First-principles data

Zr4CoPdP2 in Pm was studied in r²SCAN-L, where its average DOS within approximately ±0.2 eV of the Fermi level equals 0.688 states/eV per atom.
Rb4ZnCdGeSn in Cm (Cm-type order, 50% pairs of dissimilar atoms) was studied in HSE06 hybrid DFT (remark: doubtful: it includes the strain energy of another functional's geometry), where its total energy with respect to the Cm configuration with 100% unlike-atom pairs equals 3.011 meV per atom.
Within HSE06 hybrid DFT, Hf3SiO in Cmcm is found to have an enthalpy of formation of -1.46 eV per atom.
Si13C in Imm2 (at 15 GPa) was studied in MACE-MPA-0 (machine-learned potential), where its average volume per atom equals 16.5 A^3/atom.